Within transition-state theory with Eckart tunneling on CCSD(T)//ωB97X-D3(BJ), the insertion channel of the gas-phase SiF2 + SiH2Cl2 reaction leading to SiH2ClSiClF2 (remark: the same calculation in ωB97M-V missed its lab check on rates; may be far slower at low pressure) is found to have a log10 rate constant (cm3 molecule-1 s-1, 100 °C, high-P limit) of -24.0, a log10 rate constant (cm3 molecule-1 s-1, 200 °C, high-P limit) of -22.0, a log10 rate constant (cm3 molecule-1 s-1, 300 °C, high-P limit) of -20.6 and a log10 rate constant (cm3 molecule-1 s-1, 400 °C, high-P limit) of -19.7.

Within transition-state theory on optB88-vdW//r²SCAN+rVV10 (no better than guessing on published processes), the initial uptake of (2,4-dimethylpentadienyl)(ethylcyclopentadienyl)ruthenium after the inhibitor acetylacetone (enol) (100 Pa; a layer with a one-molecule gap in each cell wherever it stays) on clean (0001) surface of ruthenium in comparison with amorphous SiO2 bearing 4.1 OH per square nanometer (P_prec = 10 Pa) (remark: r2SCAN+rVV10 missed its lab check on sticking probabilities; first steps on ideal surfaces, not a film's selectivity; one patch of a glass that a learned potential made; the limits are for a further step that takes 1 s or no time; the slab has a lower form; this approach missed its lab check on selectivity; uptake on Ru(0001) may be too high; uptake on SiO2 is rough) is found to have a lower estimate of log10 of the relative uptake rate, Ru(0001) vs. SiO2, at T = 150 °C of 0.0 and an upper estimate of log10 of the uptake rate on Ru(0001) relative to SiO2 at 150 °C of 4.2.

The initial uptake of GeH4 with no inhibitor on bare Si0.5Ge0.5(100), with buckled dimers (p(2×2)) versus amorphous SiO2 with 4.1 OH per nm² (P_prec = 10 Pa) was studied in transition-state theory on HSE06-D3(BJ)//r²SCAN+rVV10 (no better than guessing on published processes) (remark: r2SCAN+rVV10 missed its lab check on sticking probabilities; first steps on ideal surfaces, not a film's selectivity; one patch of a glass that a learned potential made; the limits are for a further step that takes 1 s or no time; the reference surface relaxed to a lower form; the slab has a lower form; this approach missed its lab check on selectivity; uptake on bare SiGe may be too low), where its lower limit of the log10 uptake rate ratio (bare SiGe to SiO2) at 500 °C equals 9.0, its lower limit of the log10 uptake rate ratio (bare SiGe to SiO2) at 600 °C equals 6.6, its upper bound on log10 of the uptake rate ratio of bare SiGe to SiO2 at 500 °C equals 10.2 and its upper bound on log10 of the uptake rate ratio of bare SiGe to SiO2 at 600 °C equals 9.1.

Si(OEt)4 adsorbed on 4H-SiC(0001), with one OH on each top Si atom (molecular adsorption, coverage 0.56 nm⁻²) was studied in RPBE-D3//r²SCAN+rVV10 (remark: not checked against measurements; an idealized termination), where its ΔE_ads (negative means binding) equals -0.79 eV.